Q: What does revPBE+D3 give for GeO12Si4Sn [No. 5] (ε_biax = +2% in the (001) plane)?
A: The computed band-gap energy is 3.67 eV.

Task: estimate the PBE0 result for Li3N [P6/mmm] (-3% biaxial strain in the (10-10) plane).
Answer: computed band-gap energy 2.79 eV
When unstrained Li3N (P6/mmm) is measured, the band gap is 2.2 eV (300 K).

Task: estimate the GW (G0W0 from PBE) result for AsF5 [No. 87] (ε_biax = -0.5% in the (001) plane).
Answer: computed band-gap energy 7.70 eV

Q: What does HSE06@PBE give for O6SnTe2 [No. 205]?
A: The computed band-gap energy is 5.26 eV.

Q: What does PBE0 give for moissanite-6H (CSi)?
A: The computed band-gap energy is 3.66 eV.
When it is measured, the band gap is 2.9 eV (6H).

Task: estimate the HSE06+D3(BJ) result for GaInPSb [No. 156] (under 1.5 GPa).
Answer: computed band-gap energy 0.77 eV

Q: What does hybrid DFT (HSE06) give for 1T-S2Ti (+2% biaxial strain in (0001), no Poisson relaxation)?
A: The computed band-gap energy is 0.74 eV.
When unstrained S2Ti (CdI2 type, P-3m1) is measured, the band gap is 0.3 eV (single crystal).

Q: What does rSCAN give for PtReS2Te2 [No. 44] (ε_biax = +2% in the (100) plane)?
A: The computed band-gap energy is 0.00 eV.